We ran transition-state theory on rev-vdW-DF2//r²SCAN+rVV10 on the reaction O-TiBr3* + H2O → O-TiBr2(OH)* + HBr (co-reactant's ligand exchange; following O-H* + TiBr4 → O-TiBr3* + HBr; the grafted Ti is bonded to one O of the surface) on α-cristobalite SiO₂(101) slab with 4.9 single Si–OH groups per square nanometer of surface (1.63 nm² cell) (remark: r2SCAN+rVV10 missed its lab check on barriers; the products lie above the transition state) and found that its log10 of the rate constant of crossing the barrier in s⁻¹ (from the adsorbed state, 300 °C) is 6.3 and its log10 of the rate constant of crossing the barrier in s⁻¹ (from the adsorbed state, 400 °C) is 7.2.